First-principles data

As vacancy with added F near the interface of Al$_{2}$O$_{3}$ on cation-terminated In$_{0.5}$Ga$_{0.5}$As(001), 7.9 Å into the In0.5Ga0.5As from interface 1, the upper cation-terminated (001) face of In0.5Ga0.5As against Al2O3 by HISS (remark: one site in one model; shallow levels aren't counted) => thermodynamically stable charge state for E$_{F}$ at the In$_{0.5}$Ga$_{0.5}$As valence band maximum 2 e, equilibrium charge state with E$_{F}$ at the conduction band edge of In$_{0.5}$Ga$_{0.5}$As 0.00 e